rock-salt CdO, (001) biaxial strain, ε∥ = +1.6%, ε⊥ = 0
functional: PBEsol
density of states within about 0.2 eV of the Fermi energy: 0.228 states/eV per atom
Fermi velocity averaged over the Fermi surface: 2.275 10⁵ m/s
E_strained − E_unstrained: 6.011 meV atom⁻¹
direction-averaged in-plane stress σip (positive for tension): 4.672 GPa

BaMnNiP2 (I-4m2, no. 119), applied [001]–[100] shear of +3%
functional: PBEsol
density of states within about 0.2 eV of the Fermi energy: 0.522 states/eV per atom
E_strained − E_unstrained: 2.774 meV atom⁻¹
τ: 1.688 GPa